lattice diffusion of Ti in Rh
functional: RPBE
remark: the same calculation in r2SCAN missed its lab check
sum of migration energy and any defect formation energy: 3.46 eV